Simulation summary

According to DD-RSH-CAM, C5H5BO4 (P21/c) (-1.2% (001) biaxial strain) has a calculated smallest direct gap of 5.298 eV.
According to HSE06, Hf4S4Se6Sn (P3m1) (ε_[1-100] = +2%, uniaxial) has a calculated smallest direct gap of 1.696 eV.
At the r2SCANh level, Al7P6Sb (Cm) (pressure: 2 GPa) shows a calculated smallest direct gap of 1.239 eV.
At the r2SCAN0 level, BiCl6MgRb (P312) shows a calculated smallest direct gap of 6.088 eV and a median energy of the optical transitions of 11.01 eV.